DFT results

We ran ωB97M-V//ωB97X-D3(BJ) on gaseous IrO(hfac)(CO)2 (hfac: hexafluoroacetylacetonate) and found that its ground-state spin multiplicity is 1.

When gaseous Rh(CH3S)F5 is calculated with ωB97M-V//ωB97X-D3(BJ) (remark: spin-contaminated; a ground state's spin is unsure; a species has a lower, rearranged form), the ground-state spin multiplicity is 2.

We ran ωB97M-V//ωB97X-D3(BJ) on gaseous Ni((CH3)3CNH)(acac) (acac: acetylacetonate) and found that its ground-state spin multiplicity is 3.

When gaseous Cr(C2H4)(CO)5⁺ (cation of: pentacarbonyl(ethylene)chromium) is calculated with ωB97M-V//ωB97X-D3(BJ), the ground-state spin multiplicity is 2.

We ran ωB97M-V//ωB97X-D3(BJ) on gaseous MnCp(CO)(PH3) (name: carbonyl(cyclopentadienyl)(phosphine)manganese) (remark: a ground state's spin is unsure) and found that its ground-state spin multiplicity is 3.

We ran ωB97M-V//ωB97X-D3(BJ) on gaseous NiCl2(tmeda) (name: dichloro(tetramethylethylenediamine)nickel) and found that its ground-state spin multiplicity is 3.

We ran ωB97M-V//ωB97X-D3(BJ) on gaseous IrH4F2 (remark: a species has a lower, rearranged form) and found that its ground-state spin multiplicity is 4.

When gaseous Ni(dmae)2⁺ (cation of: bis(2-dimethylaminoethoxo)nickel) is calculated with ωB97M-V//ωB97X-D3(BJ), the ground-state spin multiplicity is 2.